Computed values

r2SCAN gives LaSeS in I4/mmm a bulk modulus K of 78 GPa.
r2SCAN gives Sr5Ge2As in I4/mcm a bulk modulus K of 35 GPa.